Simulation summary

* bare Ta(110), reacted AsH3 (split into As (on Ta) and 3 × H (on Ta)), coverage 0.81 per nm²: r2SCAN on r2SCAN+rVV10 geometries (remark: other products may be lower) adsorbate-modified work function 4.90 eV
* Ru(0001), with a full layer of H in fcc hollows, intact adsorbed HfI4, coverage 0.99 per nm²: r2SCAN on r2SCAN+rVV10 geometries adsorbate-modified work function 4.93 eV